First-principles data

tetragonal ScHf3As2 (P-4m2) was studied in DFT-LDA, where its electronic density of states near the Fermi level (within about 0.2 eV) equals 0.714 states/eV per atom.
trigonal VTiHfTe6 (P3m1) (+0.8% biaxial strain in the (0001) plane) was studied in rev-vdW-DF2, where its electronic density of states near the Fermi level (within about 0.2 eV) equals 0.569 states/eV per atom, its spin polarization near E_F equals 39.93 %, its max. atomic spin moment m_s equals 1.376 μ_B, its E_strained − E_unstrained equals 0.958 meV atom⁻¹ and its mean in-plane normal stress in the tension-positive convention equals 0.693 GPa.
hexagonal Al2FeTa6 (P-62m) (on the lattice of Zr6FeAl2) was studied in r²SCAN, where its electronic density of states near the Fermi level (within about 0.2 eV) equals 0.749 states/eV per atom.
Within r²SCAN, orthorhombic ZnCs2Cl3F2 (Amm2) is found to have an electronic density of states near the Fermi level (within about 0.2 eV) of 0.994 states/eV per atom.
rhombohedral Ga4NAs2P (R3m) (at 2.5 GPa) was studied in GGA-PBEsol, where its electronic density of states near the Fermi level (within about 0.2 eV) equals 0.068 states/eV per atom.
Within rMS-RPBEl, monoclinic MoV2Te6 (C2/m) (+1.5% uniaxial strain along [100]) is found to have an electronic density of states near the Fermi level (within about 0.2 eV) of 0.362 states/eV per atom.
Within HSE12s+SOC, orthorhombic Au5CaSi2 (Immm) (+1% uniaxial strain along [010]) is found to have an electronic density of states near the Fermi level (within about 0.2 eV) of 0.266 states/eV per atom.
Within rVV10, tetragonal PdPtIr2 (P4/mmm) is found to have an electronic density of states near the Fermi level (within about 0.2 eV) of 1.371 states/eV per atom, a Fermi-surface average of v_F of 3.487 10⁵ m/s, a modulus of rigidity (Hill average) of 114.1 GPa, a polycrystalline Young's modulus (Hill) of 297.8 GPa, an elastic stiffness constant C11 of 395.9 GPa and an elastic stiffness constant C12 of 166.2 GPa.
orthorhombic In5CdPd2 (Amm2) (at 1 GPa) was studied in MGGAC, where its electronic density of states near the Fermi level (within about 0.2 eV) equals 0.307 states/eV per atom.
Within DFT-LDA, orthorhombic Ru2La2MgLiSi4 (C222) (+1.5% biaxial strain in the (001) plane) is found to have an electronic density of states near the Fermi level (within about 0.2 eV) of 0.779 states/eV per atom.
Within GGA-PBEsol, tetragonal CoRb2F4 (I4/mmm) is found to have an electronic density of states near the Fermi level (within about 0.2 eV) of 0.757 states/eV per atom, a spin polarization near E_F of -100 % and a max. atomic spin moment m_s of 2.672 μ_B.
cubic HfIr2Sc (Fm-3m) was studied in optB88-vdW, where its electronic density of states near the Fermi level (within about 0.2 eV) equals 0.765 states/eV per atom and its Fermi-surface average of v_F equals 4.909 10⁵ m/s.
Within r²SCAN, hexagonal Ni2Ge (P63/mmc) is found to have an electronic density of states near the Fermi level (within about 0.2 eV) of 0.586 states/eV per atom.
NbMo2Se4Te2 (P-6m2) was studied in rev-vdW-DF2, where its electronic density of states near the Fermi level (within about 0.2 eV) equals 0.446 states/eV per atom, its spin polarization near E_F equals -8.32 % and its max. atomic spin moment m_s equals 0.234 μ_B.
Within r²SCAN, Co5Ni3 (Cmmm) is found to have an electronic density of states near the Fermi level (within about 0.2 eV) of 0.852 states/eV per atom, a spin polarization near E_F of -70.06 % and a max. atomic spin moment m_s of 1.930 μ_B.
Within HSE, cubic CoMn4Nb (F-43m) (remark: doubtful: the cell isn't fully relaxed) is found to have an electronic density of states near the Fermi level (within about 0.2 eV) of 0.566 states/eV per atom, a spin polarization near E_F of -8.60 % and a max. atomic spin moment m_s of 4.001 μ_B.